Calculated properties

| crystal | space group | theory | formation energy [eV per atom] |
|---|---|---|---|
| PdTaGe | P-62m, No. 189 | optPBE-vdW | -0.27 |